{"formula": "non-crystalline In-Ga oxide of metal composition In:Ga = 3:1", "case": "O atom (of a hydroxyl; neighbours In at 2.25 Å (which has 6 O), In at 2.25 Å (6 O), In at 2.63 Å (6 O); H at 0.972 Å; 0.97 Å from the defect) at interstitial H (charge +1; as a hydroxyl; nearest metals Ga at 2.5 Å, In at 2.5 Å, In at 2.6 Å, In at 2.6 Å and In at 3.1 Å)", "xc": "LAK with a full core hole on r²SCAN geometries", "remark": "such values missed their lab check; a learned potential made the glass", "chemical shift of the O K absorption edge onset vs. the same atom with the defect absent [eV]": 2.29, "shift in the center of gravity of the O K-edge absorption relative to the same atom without the defect [eV]": 1.06}
{"formula": "melt-quenched amorphous InGaZnO4 (quench rate 270 K/ps)", "case": "hydroxyl's O at interstitial H (charge +1)", "xc": "LAK with a full core hole on r²SCAN geometries", "remark": "such values missed their lab check; a learned potential made the glass; some sites include a lasting rearrangement of the glass", "change in onset energy of an atom's O K-edge absorption on introducing the defect, highest of 36 sites [eV]": 2.70, "site-to-site variation in the shift of the oxygen K-edge onset (1σ, 36 sites) [eV]": 0.42, "O K-edge onset shift relative to the same atom without the defect, averaged over the 7 sites bonded to 2 In and 1 Zn [eV]": 1.95, "O K-edge onset shift relative to the same atom without the defect, averaged over the 4 sites bonded to 1 In and 1 Ga [eV]": 2.12, "shift of the O K-edge absorption onset relative to the same atom without the defect, mean over the 6 sites bonded to 1 In, 1 Ga and 1 Zn [eV]": 1.95, "O K-edge onset shift relative to the same atom without the defect, averaged over the 6 sites bonded to 1 In and 2 Zn [eV]": 1.84}